Calculated properties

Q: What does LDA + Landauer transport give for the Σ25 (430)[001] symmetric tilt grain boundary in CsCl-type RuAl (remark: the same calculation in r2SCAN missed its lab check on pure metals' clean boundaries; may depend on the cell's size; its magnetic state is unsure)?
A: The spin-up specific resistance is 1.61 fΩ m² and the AR_↓ is 1.61 fΩ m².